First-principles data

formula; space group; case; theory; remark; result
V; -; (0001) film, about 11 Å thick, with Nb for the outermost V; DFT-r2SCAN; -; theoretical band gap 0.00 eV
rhombohedral Cd2Zn3S2Se3; R3m; (11-20) surface plane, 8.0 Å film; DFT (LDA); doubtful: it includes the strain energy of another functional's geometry; surface energy 0.45 J/m2
monoclinic LaPd8Cu4; C2/m; Cd_Pd (12-fold site), 1 in 16; HISS; -; density of states within about 0.4 eV of the Fermi level 0.214 states/eV per atom
orthorhombic Pb2CdS3; Immm; (001) surface plane, 18.2 Å film; DFT-HSE06; -; theoretical band gap 1.16 eV
cubic RuPdGa2; Fm-3m; (110) surface plane, 4.3 Å film; DFT (LDA); -; theoretical band gap 0.00 eV
Zr7C3N4; Cm; Si substituting for C (site 2 of 3), 1 in 9; SCAN+rVV10; doubtful: it includes the strain energy of another functional's geometry; substitution energy 3.59 eV
cubic TaRu3B; Pm-3m; Ru_i (q = 0), 40-atom cell, from the pure elements; DFT-PBEsol; -; defect formation energy 4.20 eV
orthorhombic Ag2Cu3Al8; Cmmm; V_Al (q = 0) (10-fold site), 26-atom cell, from the pure elements; DFT (LDA); doubtful: it includes the strain energy of another functional's geometry; defect formation energy 1.43 eV
ZnCdTaN3; C2/m; -; DFT-r2SCAN; -; volume 11.6 Å³/atom
tetragonal CaMnSb2; P4/nmm; (100) surface plane, 8.6 Å film; DFT-PBEsol; not the ground state; work function 3.72 eV
rhombohedral Mg2Al3GaO8; R-3m; -; SG4; doubtful; hole mass (harmonic mean over directions) 2.175 m_e
Cs2Pd3S4; Fmmm; (110) surface, 5.4 Å film; DFT-PBEsol; -; electron affinity 3.15 eV